Computed values

When an O atom (bonded to 3 In and 1 Zn at 1.93 to 2.45 Å) in InGaZnO4 (amorphous, low density, 5.24 g/cm³) (quenched sample no. 1, free of defects) is calculated with LAK on r2SCAN geometries (remark: such values missed their lab check; a learned potential made the glass), the quadrupole coupling C_Q of ¹⁷O is 3.50 MHz.